{"compound": "SiSn", "space_group": "Pmma", "method": "GGA-PBE", "average volume per atom [Å³/atom]": 27.7}